Relaxed structures from a DFT study of the aqueous cleavage of the Si-C bond of SiF3-C(SiH3)3 (a cluster model of SiC or SiCO) by HF2⁻; 3 further explicit waters

They can include metastable forms and fragments. Learned potentials proposed many of the starting structures.

The reactants' complex (1 C, 5 F, 16 H, 3 O and 4 Si atoms, charge -1, singlet), relaxed in B3LYP-D4 in a continuum of water:
29
pbc="F F F"
F 1.018 -2.071 1.822
Si 0.21 -0.935 1.047
F 1.263 -0.264 0.056
F -0.107 0.179 2.149
C -1.272 -1.556 0.21
Si -2.674 -1.912 1.455
Si -0.896 -3.18 -0.721
Si -1.935 -0.295 -1.06
F 3.793 1.582 -1.344
F 3.817 1.906 0.916
O 1.508 2.803 1.891
O 1.392 1.916 -2.45
O 0.119 3.449 -0.465
H -3.395 -0.655 1.767
H -2.108 -2.488 2.698
H -3.603 -2.881 0.828
H -1.923 -3.347 -1.776
H 0.451 -3.107 -1.335
H -0.954 -4.321 0.224
H -3.33 -0.677 -1.386
H -1.906 1.066 -0.479
H -1.101 -0.337 -2.286
H 0.987 1.04 -2.54
H 2.284 1.747 -2.059
H 2.367 2.441 1.559
H 3.806 1.741 -0.215
H 1.054 2.045 2.289
H 0.541 2.895 -1.159
H 0.595 3.216 0.363

The products' complex (1 C, 5 F, 16 H, 3 O and 4 Si atoms, charge -1, singlet), relaxed in B3LYP-D4 in a continuum of water:
29
pbc="F F F"
F 1.254 2.137 1.377
Si 2.307 0.831 1.552
F 3.309 -0.521 1.491
F 2.386 0.966 3.222
C -1.541 0.43 -0.359
Si -2.701 -0.416 0.845
Si -1.827 2.28 -0.479
Si -1.477 -0.409 -2.034
F 0.947 -0.213 1.67
F 3.632 1.853 1.335
O 0.665 -2.714 0.683
O 2.033 -1.682 -1.415
O 2.211 0.669 -0.349
H -4.112 -0.3 0.39
H -2.372 -1.861 0.96
H -2.598 0.198 2.194
H -3.11 2.558 -1.177
H -0.735 2.929 -1.249
H -1.894 2.901 0.868
H -1.193 -1.859 -1.891
H -2.779 -0.262 -2.736
H -0.423 0.199 -2.886
H 0.707 -1.838 1.126
H -0.537 0.307 0.088
H -0.276 -2.855 0.494
H 1.534 -2.187 -0.721
H 2.904 -2.106 -1.468
H 2.152 -0.26 -0.766
H 1.536 1.225 -0.768

An intermediate (1 C, 5 F, 16 H, 3 O and 4 Si atoms, charge -1, singlet), relaxed in B3LYP-D4 in a continuum of water:
29
pbc="F F F"
F -1.058 0.165 -0.927
Si 0.312 1.086 -0.309
F 0.706 1.42 -1.98
F -0.661 2.49 -0.318
C -0.155 0.639 1.565
Si -1.791 1.406 2.049
Si 1.142 1.308 2.736
Si -0.228 -1.209 1.851
F 1.305 -0.34 -0.457
F 1.688 1.999 0.13
O -0.844 -1.643 -2.694
O 0.409 -0.017 -4.19
O 1.14 -2.77 -1.554
H -2.25 0.88 3.371
H -2.891 1.107 1.096
H -1.716 2.881 2.223
H 1.211 2.792 2.759
H 2.501 0.763 2.485
H 0.812 0.907 4.141
H 1.123 -1.826 1.945
H -0.99 -1.949 0.814
H -0.897 -1.521 3.149
H -0.095 -2.225 -2.29
H -0.383 -1.065 -3.418
H -1.034 -0.967 -1.967
H 0.552 0.611 -3.439
H -0.132 0.463 -4.837
H 0.909 -3.44 -0.891
H 1.315 -1.944 -1.045

An intermediate (1 C, 5 F, 16 H, 3 O and 4 Si atoms, charge -1, singlet), relaxed in B3LYP-D4 in a continuum of water:
29
pbc="F F F"
F -1.929 0.558 0.808
Si -0.48 -0.078 0.188
F 1.106 -0.57 -0.322
F 0.063 -0.231 1.742
C -1.299 -1.532 -0.675
Si -0.422 -1.91 -2.308
Si -1.142 -3.062 0.416
Si -3.136 -1.222 -0.991
F 2.643 3.242 -0.811
F -0.22 1.339 -0.593
O 3.114 1.16 0.289
O 1.946 1.782 2.651
O 0.973 3.984 1.289
H 0.777 -2.762 -2.113
H -0.032 -0.668 -3.018
H -1.351 -2.657 -3.197
H -1.677 -4.246 -0.307
H -1.916 -2.898 1.672
H 0.274 -3.332 0.764
H -3.67 -2.315 -1.849
H -3.351 0.053 -1.719
H -3.939 -1.226 0.254
H 2.857 2.326 -0.37
H 2.483 0.481 -0.038
H 2.797 1.344 1.217
H 1.542 2.602 2.275
H 1.238 1.117 2.605
H 1.215 4.851 1.648
H 1.537 3.871 0.495

An intermediate (1 C, 5 F, 16 H, 3 O and 4 Si atoms, charge -1, singlet), relaxed in B3LYP-D4 in a continuum of water:
29
pbc="F F F"
F -1.567 -2.133 -4.325
Si -0.971 -1.905 -2.83
F -2.127 -2.919 -2.183
F -1.498 -0.671 -1.915
C -0.66 1.358 1.669
Si -1.677 -0.095 1.955
Si -1.087 2.524 0.37
Si 0.798 1.642 2.674
F 0.227 -0.893 -3.48
F 0.213 -2.886 -2.261
O 0.987 -2.451 0.436
O 1.577 0.858 -1.878
O 2.451 -0.417 0.099
H -1.291 -1.391 1.274
H -1.726 -0.51 3.394
H -3.093 0.079 1.504
H -0.408 2.38 -0.976
H -2.535 2.487 -0.001
H -0.762 3.945 0.717
H 0.713 1.047 4.044
H 1.148 3.088 2.837
H 2.119 1.071 2.18
H 0.871 1.457 -1.561
H 0.771 -2.797 -0.45
H 1.123 0.241 -2.493
H 2.078 0.118 -0.728
H 1.848 -1.257 0.242
H 0.134 -2.128 0.792
H 2.344 0.156 0.896

An intermediate (1 C, 5 F, 16 H, 3 O and 4 Si atoms, charge -1, singlet), relaxed in B3LYP-D4 in a continuum of water:
29
pbc="F F F"
F 0.797 1.139 0.667
Si -0.712 0.942 -0.158
F -2.306 0.961 -0.704
F -1.12 -0.287 0.961
C -0.006 -0.235 -1.532
Si 1.802 -0.634 -1.228
Si -0.922 -1.873 -1.57
Si -0.129 0.572 -3.221
F -0.743 1.532 3.842
F -0.42 2.414 -0.94
O 1.241 0.395 3.193
O 0.257 -2.031 2.55
O -1.433 2.15 1.321
H 2.033 -1.304 0.077
H 2.684 0.556 -1.327
H 2.284 -1.591 -2.27
H -0.577 -2.637 -2.802
H -2.398 -1.718 -1.567
H -0.547 -2.745 -0.425
H 0.825 1.699 -3.383
H 0.207 -0.409 -4.293
H -1.495 1.07 -3.52
H 1.272 0.7 2.257
H 0.888 -2.555 2.032
H 0.994 -0.565 3.101
H -0.27 -1.545 1.883
H 0.153 1.009 3.61
H -1.161 3.074 1.195
H -1.198 1.918 2.254
